First-principles data

DFT-HSE06 predicts that orthorhombic CsHO(100) surface (Pnma) (11.0 Å thick layer) has a calculated smallest direct gap of 3.935 eV.

DFT-HSE06 gives trigonal CaMg2AsSb(11-20) surface (P3m1) (11.2 Å thick layer) a calculated smallest direct gap of 1.572 eV.

DFT-HSE06 predicts that the (010) surface of In2AlNP2 (Imm2) (9.8 Å film) has a calculated smallest direct gap of 0.753 eV.

DFT-HSE06 gives monoclinic GaAl3N2P2(010) surface (Cm) (3.5 Å thick layer) a calculated smallest direct gap of 3.505 eV.

HSE06+D3(BJ) gives an isolated sheet of monoclinic In3GaTeSe3 (Pm) (2-layer stack) a calculated smallest direct gap of 1.862 eV and a hole mass (harmonic mean over directions) of 3.108 m_e.

r2SCAN+D3(BJ)-ATM gives trigonal RbLiPdF6(11-20) surface (P312) (10.5 Å thick layer) a calculated smallest direct gap of 0.200 eV.

DFT-HSE06 predicts that the (010) surface of monoclinic strontium metavanadate (SrV2O6) (C2/m) (7.3 Å thick layer) has a calculated smallest direct gap of 4.132 eV.

r2SCAN+rVV10 gives an isolated sheet of monoclinic SnBiSbTe4 (P2/m) (2-layer stack) a calculated smallest direct gap of 0.666 eV.